## TlK2SbTe4 (I-42m, No. 121)
r2SCAN+rVV10 results
density: 5.25 g/cm³
energy above competing phases: 35 meV/atom
cohesive energy: 2.73 eV/atom